DFT results

Task: estimate the rev-vdW-DF2 result for Al(N(CH3)2)3 adsorbed on Al/Sc-terminated Al3Sc(111) precovered with 2.5 (Cp) per nm² (supercell area of 2.03 nm²) (remark: this method missed its lab check on clean surfaces; the surface itself rearranges).
Answer: adsorption energy E$_{ads}$ (negative = bound) -1.00 eV and ΔE$_{ads}$ relative to the clean surface (positive = weaker adsorption) 1.03 eV

Task: estimate the rev-vdW-DF2//r2SCAN+rVV10 result for NH$_2$ on an AlN(10$\bar{1}$0) slab terminated by one OH per top Al atom and one H per top N atom (molecular adsorbate, areal density 1.08 nm⁻²) (remark: not checked against measurements; the surface is metastable, as it has a lower form).
Answer: adsorption energy (negative if bound) -0.36 eV